DFT results

## trigonal In3AlAs4 (P3m1), -0.75% biaxial strain in the (0001) plane
r2SCAN+D3(BJ)-ATM results
V/N: 26.4 Å^3/atom

## trigonal Mo2S3Se (P3m1)
GFN1-xTB (tight binding) results
remark: doubtful: it relaxed to a cell whose proportions differ from the given one's by over 8%
V/N: 18.4 Å^3/atom

## triclinic ZnPSeS2 (P-1)
HSE06+D3 results
V/N: 21.2 Å^3/atom

## tetragonal HfTaGe (I4/mmm)
r2SCAN results
V/N: 18.2 Å^3/atom